According to r²SCAN, a Ga atom (bonded to 5 O; 3.29 Å from the defect) at an O vacancy holding one H (charge -1; as H on metal; the missing O was bonded to 1 In and 2 Ga; nearest metals Ga at 1.7 Å, Ga at 1.9 Å, In at 2.2 Å, In at 3.2 Å and Ga at 3.5 Å) in amorphous In-Ga oxide (In:Ga = 1:2) (remark: not checked against measurements; a learned potential made the glass; the structure isn't a minimum in HSE06; metals trap two of the electrons, and in HSE06 such forms are almost never as stable as charge +1; without the cell's charged background, about 0.2 eV higher per unit of positive charge; with the core hole its sign may differ) has an initial-state Ga 1s binding energy relative to the average for gallium in the defect-free film of 0.01 eV and a defect-induced initial-state shift in the Ga 1s binding energy of the same atom of 0.01 eV.
At the r²SCAN level, a Ga atom (neighbours O at 1.79, 1.84, 1.85 and 1.90 Å; nearest metal Ga at 3.08 Å; 2.46 Å from the defect) at interstitial H (charge +1; as a hydroxyl; nearest metals Ga at 2.4 Å, Ga at 2.5 Å, Zn at 2.8 Å, Zn at 2.8 Å and Ga at 3.0 Å) in amorphous Ga-Zn-O with Ga:Zn = 1:1 (remark: not checked against measurements; a learned potential made the glass; without the cell's charged background, about 0.2 eV higher per unit of positive charge; with the core hole its sign may differ) shows an initial-state Ga 1s binding energy relative to the average for gallium in the defect-free film of 0.22 eV and a defect-induced initial-state shift in the Ga 1s binding energy of the same atom of 0.72 eV.
According to r²SCAN, a Ga atom (with a share of the trapped electrons; neighbours O at 1.88, 1.88 and 1.99 Å; nearest metal Zn at 2.50 Å; 2.54 Å from the defect) at interstitial H (charge -1; as a hydroxyl; nearest metals Zn at 2.3 Å, Zn at 2.4 Å, Zn at 2.5 Å, Ga at 2.5 Å and Zn at 2.7 Å) in amorphous Ga-Zn-O with Ga:Zn = 1:5 (remark: not checked against measurements; a learned potential made the glass; metals trap two of the electrons, and in HSE06 such forms are almost never as stable as charge +1; includes a lasting rearrangement of the glass; without the cell's charged background, about 0.2 eV higher per unit of positive charge; with the core hole its sign may differ) has an initial-state Ga 1s binding energy relative to the average for gallium in the defect-free film of 0.30 eV and a defect-induced initial-state shift in the Ga 1s binding energy of the same atom of 0.45 eV.
According to r²SCAN, a Ga atom (bonded to 4 O; to 5 O without the defect; 3.71 Å from the defect) at an O vacancy holding two H (charge 0; as two H on metals; the missing O was bonded to 3 In and 1 Ga; nearest metals Ga at 1.9 Å, In at 2.3 Å, In at 2.4 Å, In at 2.8 Å and Zn at 3.3 Å) in amorphous InGaZnO4 of low density (5.53 g/cm³) (remark: not checked against measurements; a learned potential made the glass; includes a lasting rearrangement of the glass; with the core hole its sign may differ) has an initial-state Ga 1s binding energy relative to the average for gallium in the defect-free film of -0.14 eV and a defect-induced initial-state shift in the Ga 1s binding energy of the same atom of -0.21 eV.
At the r²SCAN level, a Ga atom (bonded to 4 O; 3.55 Å from the defect) at interstitial H (charge -1; as H on metal; nearest metals Ga at 1.6 Å, Ga at 2.0 Å, Ga at 3.1 Å, Ga at 3.6 Å and Ga at 3.6 Å) in Ga$_2$O$_3$ in the amorphous state (remark: not checked against measurements; a learned potential made the glass; usually not the lowest form at this charge; without the cell's charged background, about 0.2 eV higher per unit of positive charge; with the core hole its sign may differ) shows an initial-state Ga 1s binding energy relative to the average for gallium in the defect-free film of -0.07 eV and a defect-induced initial-state shift in the Ga 1s binding energy of the same atom of -0.50 eV.
At the r²SCAN level, a Ga atom (bonded to 4 O; 2.47 Å from the defect) at an O vacancy holding two H (charge +2; as one H on metal and a hydroxyl; the missing O was bonded to 1 In, 1 Ga and 1 Zn; nearest metals Zn at 1.9 Å, Ga at 2.1 Å, In at 2.9 Å, Ga at 3.3 Å and Ga at 3.3 Å) in In-Ga-Zn oxide (amorphous, 1:2:1 metal atomic ratio) (remark: not checked against measurements; a learned potential made the glass; without the cell's charged background, about 0.2 eV higher per unit of positive charge; with the core hole its sign may differ) shows an initial-state Ga 1s binding energy relative to the average for gallium in the defect-free film of 0.17 eV and a defect-induced initial-state shift in the Ga 1s binding energy of the same atom of 0.41 eV.
According to r²SCAN, a Ga atom (bonded to 5 O; 3.26 Å from the defect) at an O vacancy with one H 2.4 Å away (charge -1; as H on metal; the missing O was bonded to 2 Ga and 1 Zn; the metals nearest to the vacant site are Ga at 1.5 Å, Zn at 1.7 Å, Ga at 2.1 Å, Ga at 2.6 Å and Ga at 2.9 Å) in amorphous Ga-Zn-O with Ga:Zn = 5:1 (remark: not checked against measurements; a learned potential made the glass; metals trap two of the electrons; without the cell's charged background, about 0.2 eV higher per unit of positive charge; with the core hole its sign may differ) has an initial-state Ga 1s binding energy relative to the average for gallium in the defect-free film of 0.15 eV and a defect-induced initial-state shift in the Ga 1s binding energy of the same atom of 0.06 eV.
At the r²SCAN level, a Ga atom (bonded to 4 O; to 5 O without the defect; 2.65 Å from the defect) at an O vacancy (charge +2; the missing O was bonded to 3 Ga; nearest metals Ga at 2.1 Å, Ga at 2.3 Å, Ga at 2.7 Å, Ga at 2.7 Å and Ga at 3.8 Å) in amorphous In-Ga-O with In:Ga = 1:5 (remark: not checked against measurements; a learned potential made the glass; without the cell's charged background, about 0.2 eV higher per unit of positive charge; with the core hole its sign may differ) shows an initial-state Ga 1s binding energy relative to the average for gallium in the defect-free film of -0.18 eV and a defect-induced initial-state shift in the Ga 1s binding energy of the same atom of -0.05 eV.
At the r²SCAN level, a Ga atom (bonded to 4 O; 3.28 Å from the defect) at an O vacancy (charge 0; the missing O was bonded to 1 In and 2 Ga; nearest metals Ga at 1.8 Å, In at 1.8 Å, Ga at 2.6 Å, Ga at 3.3 Å and Ga at 3.3 Å) in amorphous In-Ga-Zn oxide (In:Ga:Zn = 1:4:1) (remark: not checked against measurements; a learned potential made the glass; with the core hole its sign may differ) shows an initial-state Ga 1s binding energy relative to the average for gallium in the defect-free film of 0.11 eV and a defect-induced initial-state shift in the Ga 1s binding energy of the same atom of 0.06 eV.
According to r²SCAN, a Ga atom (bonded to 4 O; 2.89 Å from the defect) at interstitial H (charge +1; as a hydroxyl; nearest metals Zn at 2.4 Å, Zn at 2.4 Å, Zn at 2.5 Å, Zn at 2.7 Å and In at 2.7 Å) in In-Ga-Zn oxide (amorphous, 1:1:4 metal atomic ratio) (remark: not checked against measurements; a learned potential made the glass; without the cell's charged background, about 0.2 eV higher per unit of positive charge; with the core hole its sign may differ) has an initial-state Ga 1s binding energy relative to the average for gallium in the defect-free film of 0.56 eV and a defect-induced initial-state shift in the Ga 1s binding energy of the same atom of 0.40 eV.
According to r²SCAN, a Ga atom (bonded to 4 O; to 5 O without the defect; 1.99 Å from the defect) at an O vacancy (charge +2; the missing O was bonded to 2 In and 1 Ga; nearest metals Ga at 2.0 Å, In at 2.4 Å, In at 2.4 Å, Zn at 3.1 Å and Ga at 3.3 Å) in amorphous In-Ga-Zn oxide (In:Ga:Zn = 2:1:2) (remark: not checked against measurements; a learned potential made the glass; without the cell's charged background, about 0.2 eV higher per unit of positive charge; with the core hole its sign may differ) has an initial-state Ga 1s binding energy relative to the average for gallium in the defect-free film of 0.39 eV and a defect-induced initial-state shift in the Ga 1s binding energy of the same atom of 0.46 eV.
According to r²SCAN, a Ga atom (with a share of the trapped electrons; neighbours O at 1.88, 1.90 and 1.95 Å; nearest metal In at 2.63 Å; 1.7 Å from the defect) at an O vacancy (charge 0; the missing O was bonded to 1 In, 2 Ga and 1 Zn; nearest metals In at 1.6 Å, Ga at 1.7 Å, Ga at 2.3 Å, Zn at 2.8 Å and Ga at 3.4 Å) in In-Ga-Zn oxide (amorphous, 2:3:1 metal atomic ratio) (remark: not checked against measurements; a learned potential made the glass; with the core hole its sign may differ) has an initial-state Ga 1s binding energy relative to the average for gallium in the defect-free film of -0.10 eV and a defect-induced initial-state shift in the Ga 1s binding energy of the same atom of -0.01 eV.
At the r²SCAN level, a Ga atom (bonded to 5 O; to 4 O without the defect; 3.70 Å from the defect) at interstitial H (charge -1; as a hydroxyl; nearest metals Ga at 2.4 Å, Zn at 2.5 Å, Zn at 2.7 Å, Ga at 3.2 Å and Ga at 3.2 Å) in amorphous Ga-Zn-O with Ga:Zn = 2:1 (remark: not checked against measurements; a learned potential made the glass; metals trap two of the electrons; without the cell's charged background, about 0.2 eV higher per unit of positive charge; with the core hole its sign may differ) shows an initial-state Ga 1s binding energy relative to the average for gallium in the defect-free film of 0.43 eV and a defect-induced initial-state shift in the Ga 1s binding energy of the same atom of -0.32 eV.
According to r²SCAN, a Ga atom (neighbours O at 1.91, 1.93, 1.98, 2.00 and 2.13 Å; H at 1.73 Å; nearest metal Ga at 2.72 Å; 1.73 Å from the defect) at an O vacancy with one H 2.8 Å away (charge -1; as H on metal; the missing O was bonded to 3 In; the metals nearest to the vacant site are In at 1.9 Å, In at 2.0 Å, In at 2.5 Å, In at 3.1 Å and In at 3.2 Å) in amorphous In-Ga-Zn oxide (In:Ga:Zn = 4:2:3) (remark: not checked against measurements; a learned potential made the glass; metals trap two of the electrons, and in HSE06 such forms are almost never as stable as charge +1; without the cell's charged background, about 0.2 eV higher per unit of positive charge; with the core hole its sign may differ) has an initial-state Ga 1s binding energy relative to the average for gallium in the defect-free film of -0.30 eV and a defect-induced initial-state shift in the Ga 1s binding energy of the same atom of -0.25 eV.
At the r²SCAN level, a Ga atom (bonded to 5 O; 3.94 Å from the defect) at an O vacancy (charge +2; the missing O was bonded to 1 In and 2 Ga; nearest metals In at 2.2 Å, Ga at 2.4 Å, Ga at 2.8 Å, Ga at 2.9 Å and Zn at 3.0 Å) in In-Ga-Zn oxide (amorphous, 1:3:2 metal atomic ratio) (remark: not checked against measurements; a learned potential made the glass; without the cell's charged background, about 0.2 eV higher per unit of positive charge; with the core hole its sign may differ) shows an initial-state Ga 1s binding energy relative to the average for gallium in the defect-free film of 0.64 eV and a defect-induced initial-state shift in the Ga 1s binding energy of the same atom of 0.59 eV.
At the r²SCAN level, a Ga atom (neighbours O at 1.82, 1.83, 1.86 and 1.88 Å; nearest metal Ga at 2.78 Å) in amorphous In-Ga oxide (In:Ga = 1:1) (defect-free, quenched sample 7) (remark: not checked against measurements; a learned potential made the glass) shows an initial-state Ga 1s binding energy relative to the average for gallium in the defect-free film of -0.06 eV.
According to r²SCAN, a Ga atom (bonded to 4 O; 2.29 Å from the defect) at interstitial H (charge -1; as a hydroxyl; nearest metals Ga at 2.3 Å, Zn at 2.4 Å, Zn at 2.6 Å, Zn at 2.7 Å and Zn at 3.0 Å) in amorphous Ga-Zn-O with Ga:Zn = 1:2 (remark: not checked against measurements; a learned potential made the glass; metals trap two of the electrons, and in HSE06 such forms are almost never as stable as charge +1; includes a lasting rearrangement of the glass; without the cell's charged background, about 0.2 eV higher per unit of positive charge; with the core hole its sign may differ) has an initial-state Ga 1s binding energy relative to the average for gallium in the defect-free film of 0.28 eV and a defect-induced initial-state shift in the Ga 1s binding energy of the same atom of 0.47 eV.
At the r²SCAN level, a Ga atom (bonded to 5 O; 3.75 Å from the defect) at an O vacancy holding one H (charge +1; as H on metal; the missing O was bonded to 3 In and 1 Ga; nearest metals In at 2.0 Å, In at 2.1 Å, Ga at 2.1 Å, In at 2.7 Å and Ga at 3.7 Å) in amorphous In-Ga oxide (In:Ga = 3:1) (remark: not checked against measurements; a learned potential made the glass; without the cell's charged background, about 0.2 eV higher per unit of positive charge; with the core hole its sign may differ) shows an initial-state Ga 1s binding energy relative to the average for gallium in the defect-free film of -0.28 eV and a defect-induced initial-state shift in the Ga 1s binding energy of the same atom of 0.07 eV.
According to r²SCAN, a Ga atom (bonded to 4 O; 3.25 Å from the defect) at an O vacancy holding one H (charge -1; as H on metal; the missing O was bonded to 2 In and 1 Ga; nearest metals In at 1.9 Å, In at 2.1 Å, Ga at 2.4 Å, Ga at 3.3 Å and Ga at 3.4 Å) in amorphous In-Ga-Zn oxide (In:Ga:Zn = 3:2:1) (remark: not checked against measurements; a learned potential made the glass; it may ionize in a larger cell; metals trap two of the electrons, and in HSE06 such forms are almost never as stable as charge +1; without the cell's charged background, about 0.2 eV higher per unit of positive charge; with the core hole its sign may differ) has an initial-state Ga 1s binding energy relative to the average for gallium in the defect-free film of -0.03 eV and a defect-induced initial-state shift in the Ga 1s binding energy of the same atom of -0.04 eV.
According to r²SCAN, a Ga atom (bonded to 4 O; 3.36 Å from the defect) at an O vacancy holding one H (charge +1; as H on metal; the missing O was bonded to 2 Ga and 1 Zn; nearest metals Ga at 1.8 Å, Ga at 1.8 Å, Zn at 2.6 Å, Zn at 3.2 Å and Ga at 3.4 Å) in In-Ga-Zn oxide (amorphous, 1:3:6 metal atomic ratio) (remark: not checked against measurements; a learned potential made the glass; without the cell's charged background, about 0.2 eV higher per unit of positive charge; with the core hole its sign may differ) has an initial-state Ga 1s binding energy relative to the average for gallium in the defect-free film of 0.69 eV and a defect-induced initial-state shift in the Ga 1s binding energy of the same atom of 0.15 eV.